Computed values

C28H18Eu2N4O16S2 (space group P-1) | r²SCAN+rVV10 | volume 10.0 Å³/atom
Ir2Mg2Si (space group C2/c) | DFT-r2SCAN | plasma frequency 2.06 eV | rms Fermi velocity 3.99 ×10⁵ m/s | resistivity times mean free path 51.4 ×10⁻¹⁶ Ω m² | lowest plasma frequency 1.68 eV | highest plasma frequency 2.53 eV | resistivity times mean free path along best axis 34.9 ×10⁻¹⁶ Ω m²
MnMg6CaO8 (space group P4/mmm) | r²SCAN+U | formation energy -2.87 eV/atom
K4NaPu3O8 (space group R-3m) | DFT-r2SCAN | formation energy -2.61 eV/atom